Computed values

ordered Cd0.2Zn0.8Se0.4Te0.6 (Cm, monoclinic) | Stillinger-Weber (force field) (remark: without LO-TO splitting) | highest phonon wavenumber at q = 0 (without LO–TO splitting): 311 cm-1
Ba2IrPt3Ge4 (P-4m2), neutral Ba interstitial, 30-atom cell | DFT (PBEsol) | density of states within about 0.4 eV of the Fermi energy: 0.450 states/eV per atom
Au8Ge (I4/mmm, tetragonal), (110) surface, film 18.5 angstroms in thickness | r2SCAN meta-GGA | density of states within about 0.2 eV of the Fermi energy: 0.341 states/eV per atom
Y2CsF7 (Cmmm, orthorhombic), neutral F vacancy defect (site 2 of 3), pure-element reservoirs, 40-atom supercell | r2SCAN meta-GGA | E_f: 6.90 eV
NiPt2Y3 (P21/m, monoclinic), (010) surface, film 8.7 angstroms in thickness | DFT (PBEsol) | density of states within about 0.2 eV of the Fermi energy: 0.675 states/eV per atom
RuTa3 (Fm-3m, cubic), (110) surface, film 6.8 angstroms in thickness | HSE06 hybrid DFT | theoretical electronic band gap: 0.00 eV
Al3B5N5P3 (Cm, monoclinic), sheet, 2-layer stack | rVV10 | cleavage energy: 0.48 J m-2
VSe2H, sheet | r2SCAN meta-GGA | unit-cell parameter a: 3.253 Å | height difference Δz between the highest and lowest atoms: 3.353 Å
Cd3SSe2 (P3m1, trigonal), P substitutional on Se (site 2 of 4), 8.33% P-doped | HSE06 hybrid DFT (remark: doubtful) | theoretical width of the largest electronic gap close to EF: 1.294 eV | total spin magnetic moment of the cell: 0.000 μB | maximum spin magnetic moment on a single atom: 0.000 μB
FeCo3Ni4 (R3m), (11-20) surface, 3.7 Å film | DFT (PBEsol) | density of states within about 0.2 eV of the Fermi energy: 1.485 states/eV per atom | DOS spin polarization near EF: -68.81 % | maximum spin magnetic moment on a single atom: 2.901 μB
BaAgZn2 (R-3m) | BEEF-vdW | density of states within about 0.4 eV of the Fermi energy: 0.694 states/eV per atom
Al2VHf3C2 (P3m1, trigonal), neutral Al vacancy defect (next to 6 Al and 6 Hf), cell size N_atoms = 32 | MS0 (remark: doubtful) | total spin magnetic moment of the cell: 2.959 μB
CrW4Ta3 (P4/mmm, tetragonal), vanadium substitutional on W (14-fold site), substituted fraction x = 1/16 | r2SCAN meta-GGA | unit-cell parameter a: 3.167 Å | unit-cell edge length c: 12.73 Å | avg. dopant–NN distance (14 neighbors): 2.896 Å | relative change in mean atomic volume: -0.408 %
In2Cu4MnTi (P4/mmm, tetragonal), Co substitutional on Mn, substituted fraction x = 1/4 | PBEsol+DMFT | largest paramagnetic-state d-shell local moment at long times: 3.595 μB | maximum instantaneous local moment of a d shell: 3.715 μB
VMo3Ga2C2 (P3m1), (11-20) surface, 4.5 Å film | PET-MAD-S 1.6 (machine-learned potential) | surface energy γ: 2.44 J m-2
RuOsP4 (P2/m, monoclinic), (110) surface, film 12.6 angstroms in thickness | r2SCAN meta-GGA | mean NN distance: 2.261 Å | film thickness (nucleus to nucleus): 10.78 Å | closest atom–atom distance: 2.222 Å
SnZnCa2 (P4/mmm, tetragonal), neutral Sn vacancy defect, cell size N_atoms = 32 | HSE12s | density of states within about 0.4 eV of the Fermi energy: 0.393 states/eV per atom
Ni7Ge2Si (I4/mmm, tetragonal), (100) surface, film 5.4 angstroms in thickness | r2SCAN meta-GGA | surface energy γ: 1.82 J m-2
VLuO3 (Pnma, orthorhombic), (100) surface, film 5.5 angstroms in thickness | PBEsol+DMFT | largest paramagnetic-state d-shell local moment at long times: 1.907 μB | maximum instantaneous local moment of a d shell: 2.139 μB
PtLaMg (P31m, trigonal), neutral Mg vacancy defect, pure-element reservoirs, 27-atom supercell | PET-OMAD-S (machine-learned potential) | E_f: 0.95 eV
ordered Mg0.2Hg0.4Zn0.4Se (I-4m2, tetragonal), (100) surface, film 6.2 angstroms in thickness | r2SCAN+D4 | E_vac − E_CBM: 4.11 eV
spinel In2CdO4 (Fd-3m, cubic), Mg substitutional on In, 25% Mg-doped | r2SCAN meta-GGA | total spin magnetic moment of the cell: 1 μB | maximum spin magnetic moment on a single atom: 0.139 μB
BaAu2Sn (R-3m), (11-20) surface, 11.9 Å film | DFT (PBEsol) | electron work function: 3.86 eV
KRbS (Pnma, orthorhombic), As substitutional on S, substituted fraction x = 1/8 | PBEsol+SOC (remark: doubtful: the moment doesn't fit the electron count, so bands are partly filled on this k-mesh) | total spin magnetic moment of the cell: 0.842 μB | maximum spin magnetic moment on a single atom: 0.263 μB | magnitude of the largest atomic orbital magnetic moment: 0.079 μB
W3V5 (Cmmm, orthorhombic) | MACE-MPA-0 (machine-learned potential) | E_f: -0.07 eV per atom
GaCuU (P63/mmc, hexagonal), (11-20) surface, film 9.1 angstroms in thickness | DFT (PBEsol) | magnetic moment: 0.86 μB per atom
In10Sn4Bi (I4/m), (100) surface, 11.2 Å film | r2SCAN meta-GGA | mean NN distance: 2.993 Å | film thickness (nucleus to nucleus): 9.318 Å | closest atom–atom distance: 2.963 Å
AgNiLaSi2 (P4/nmm, tetragonal), (100) surface, film 4.2 angstroms in thickness | HSE06 hybrid DFT (remark: doubtful: it includes the strain energy of another functional's geometry) | surface energy γ: 1.37 J m-2
Bi3Te2Se (P-3m1), neutral Te-on-Se antisite, 36-atom cell, from the pure elements | r2SCAN+rVV10 | E_f: 0.47 eV
Z-phase TaCrN (P4/nmm) | MACE-MPA-0 (machine-learned potential) | elastic constant C44: 108.2 GPa | Poisson's ratio (Hill): 0.301 | longitudinal wave speed cL in a polycrystal: 5.934 km s⁻¹ | transverse sound velocity vt of the polycrystalline aggregate: 3.163 km s⁻¹ | Debye temperature derived from elastic moduli: 470.8 K
MoMgO4 (C2/c, monoclinic), N substitutional on O (2-fold site), substituted fraction x = 1/24 | r2SCAN+D3(BJ) | total spin magnetic moment of the cell: 1 μB | maximum spin magnetic moment on a single atom: 0.594 μB
Sc4PS4 (I4/m, tetragonal) | DFT (PBEsol) | mean atomic volume: 19.1 Å^3/atom